Computed values

ZrAsBr [Pmmn, orthorhombic] by r2SCAN+D4 => density 5.01 g/cm³, signed distance to the hull of all other phases (positive above) 110 meV/atom
Lu3Ge2F17 [P-1] by r2SCAN => density 5.46 g/cm³, signed distance to the hull of all other phases (positive above) 43 meV/atom, crystal binding energy relative to isolated atoms 5.15 eV atom⁻¹